Simulation summary

* Na2Zr9O6N6 (C2/m): r²SCAN magnetic moment per atom 0.00 μ_B/atom
* tetragonal CaY₄Mg₃Al₄Hf₄O₂₄ (I4̄): r2SCAN+U ΔSCF, scaled to measurement estimated position of the lowest-energy 4f–5d absorption of trivalent cerium 3.22 eV
* rhombohedral Sc₃CrO₆(0001) surface (R3̄): r²SCAN (remark: may be polar) surface energy per unit area 1.74 J/m²
* hexagonal Sr₂Th₃Sn₃C (P6₃/mcm): r²SCAN crystal density 7.87 g/cc, decomposition energy (negative if stable) 24 meV/atom, cohesive energy of the solid 4.97 eV atom⁻¹, D(E_F) 0.11 per eV per atom
* tetragonal Li₂CaTiO₄ (I4̄2m): r²SCAN incompressibility 86 GPa
* Ta10As3Se2 (Cmme): r2SCAN+rVV10 incompressibility 99 GPa
* orthorhombic RhNbO₄ (Pbcn): r2SCANh enthalpy of formation -2.08 eV atom⁻¹
* rhombohedral Zr₈Ge₂C₇ (R3̄m): r²SCAN magnetic moment per atom 0.00 μ_B/atom
* Cd2SnSiP4 (I-4), (211) surface: r²SCAN surface energy per unit area 0.81 J/m²
* tetragonal zinc selenate (I4̄): HSE calculated lowest direct bandgap 5.86 eV, calculated E_gap with SO coupling 5.40 eV, crystal density 3.26 g/cc, decomposition energy (negative if stable) -39 meV/atom
* hexagonal CuBe₃AlO₅(101̄0) surface (P6₃mc): r2SCAN+U IP 4.84 eV
* hexagonal MgBe₂N₂ (P6₃/mmc): r²SCAN modulus of elasticity in shear 129 GPa, elastic modulus 315 GPa
* hexagonal NaBeAs (P6₃/mmc): r2SCAN+rVV10 enthalpy of formation -0.53 eV atom⁻¹
* cubic Ag₂Ta₂O₇ (Fd3̄m): r²SCAN average volume per atom 12.8 Å³ per atom
* Hf4TeO10 (P-1): r²SCAN modulus of elasticity in shear 76 GPa, elastic modulus 193 GPa
* LiZn4AuSi4F30 (P-1): r2SCAN+rVV10 enthalpy of formation -2.84 eV atom⁻¹